{"compound": "cubic BN", "system": "B-site Mn, charge +1, spin 1/2, about D2d symmetry, nucleus: B with 4 N at 1.55 to 1.57 Å, 4.44 Å from the atom with the most spin, mean of 4 alike", "method": "DD-PBE0 on HSE06 geometries", "a_iso(¹¹B) [MHz]": 0.35, "dipolar hyperfine coupling T of ¹¹B (A∥ = a_iso + 2T) [MHz]": 0.28, "nuclear quadrupole coupling constant of ¹¹B [MHz]": -0.16, "Voronoi spin population of the atom [electrons]": 0.000}